Calculated properties

According to rev-vdW-DF2, the surface reaction HCOOH(ads) → HCO(ads) + OH(ads) on CH<sub>2</sub>CHCH<sub>2</sub>-covered Mo(110) (2.7 CH<sub>2</sub>CHCH<sub>2</sub> per nm²) (supercell area of 1.12 nm²) has a C-O distance in the transition state (breaking bond) of 1.75 Å, a magnitude of the transition state's imaginary frequency (rigid slab) of 361 cm-1 and a net Bader charge on the adsorbate in the transition state of -1.20 e.